First-principles data

Formula & Space group & Theory & Result \\
\hline
KCmSe$_2$ & R$\bar{3}$m, rhombohedral & r2SCAN+rVV10 shifted to the HSE06 gap & long-wavelength index of refraction 2.35; optical dielectric constant 5.53; optical constant n at 589 nm 2.53; long-wavelength refractive-index anisotropy 0.166; birefringence (λ = 589 nm) 0.240; Abbe coefficient 9.0 \\
BiSc$_2$Sb & P6$_3$/mmc, hexagonal & HSE & theoretical band gap 0.00 eV \\
FrCuS$_2$O$_8$ & P$\bar{1}$, triclinic & r2SCAN shifted to the HSE06 gap & refractive index at 589 nm for light polarized at 57° to b 1.67; index of refraction at 589 nm along a principal axis tilted 39° from a 2.80; refractive index at 589 nm for light polarized at 35° to b 3.21 \\
Rh$_4$Hf & I4/m, tetragonal & r²SCAN & ⟨q$_{Bader}$⟩(Hf) 1.76 e; ⟨q$_{Bader}$⟩(Rh) -0.44 e \\
CuGdCaSe$_2$S & Cmcm, orthorhombic & r²SCAN & m$_e$* 0.71 m_0 \\
Cu$_2$NaCs$_2$Cl$_6$ & C2/m, monoclinic & HSE & theoretical smallest direct band-gap energy E$_g$,dir 0.43 eV \\
Sc$_2$GeAs & Cmcm, orthorhombic & r²SCAN & unscreened free-electron (Drude) plasma energy 2.90 eV; lowest of the three principal unscreened plasma energies 2.28 eV; lowest-energy plasmon 16.93 eV; fraction of incident sunlight absorbed by an opaque specimen 55 %; daylight transmission at 10 nm thickness 28 %; hyperbolic spectral bandwidth Δ(ħω) 0.00 eV \\
RbCd(NO2)3 & R3 & r2SCAN shifted to the HSE06 gap & direct absorption onset at α = 1 μm⁻¹ 4.23 eV; theoretical offset of the absorption onset above the band gap 0.04 eV; direct absorption onset at α = 10 μm⁻¹ 5.10 eV; 589 nm absorption coefficient due to k-conserving transitions 0.00 per μm; theoretical maximum power conversion efficiency of a 0.5 μm thick solar cell from direct absorption 0.0 % \\